Q: What does LAK give for MnBO3 (R-3)?
A: The highest spin magnetic moment among all atomic sites is 4.407 μ_B.

Task: estimate the r2SCAN result for CuCrV2O8 (C2/m, no. 12).
Answer: highest spin magnetic moment among all atomic sites 2.680 μ_B

Task: estimate the PBEsol result for LiMnF3 (R-3, no. 148).
Answer: highest spin magnetic moment among all atomic sites 4.081 μ_B

Task: estimate the PBE+U result for CuZnFe4O8 (R3m, no. 160).
Answer: highest spin magnetic moment among all atomic sites 4.270 μ_B

Q: What does r2SCAN give for MnBr2 (C2/m, no. 12)?
A: The highest spin magnetic moment among all atomic sites is 4.497 μ_B.
Experiment gives MnBr2 (trigonal, P-3m1) an ordered moment of 5 μB (for Mn, 1.35 K).

Q: What does PBE+U give for Co2SO5 (C2, no. 5)?
A: The highest spin magnetic moment among all atomic sites is 2.730 μ_B.

Q: What does r2SCAN give for TlCuMnO2 (Pnma, no. 62)?
A: The highest spin magnetic moment among all atomic sites is 4.120 μ_B.

Task: estimate the r2SCAN result for CoCr2O4 (F-43m, no. 216) (biaxially strained by -1.5% in the (111) plane).
Answer: highest spin magnetic moment among all atomic sites 2.891 μ_B, E_strain 5.571 meV/atom and average in-plane normal stress (+ tensile, − compressive) -5.548 GPa

Q: What does PBE give for Mn2Al3Si2 (Pnma)?
A: The highest spin magnetic moment among all atomic sites is 1.550 μ_B.

Q: What does r2SCAN give for Na2CoInF7 (Ima2, no. 46)?
A: The highest spin magnetic moment among all atomic sites is 2.770 μ_B.

Q: What does PBE give for LaCo4C (P6/mmm, no. 191)?
A: The highest spin magnetic moment among all atomic sites is 1.620 μ_B.

Q: What does PBE give for TiVGe (Pnma, no. 62)?
A: The highest spin magnetic moment among all atomic sites is 0.000 μ_B.